{"formula": "CSi₉Ti₁₅", "sg": "P6₃mc, hexagonal", "xc": "DFT (r2SCAN)", "average QTAIM charge of Ti [e]": 1.21, "average QTAIM charge of Si [e]": -1.79, "average QTAIM charge of C [e]": -1.99}
{"formula": "Bi₂SnTi₆", "sg": "P6̄2m, hexagonal", "xc": "DFT (r2SCAN)", "average QTAIM charge of Ti [e]": 0.95, "average QTAIM charge of Sn [e]": -2.17, "average QTAIM charge of Bi [e]": -1.77}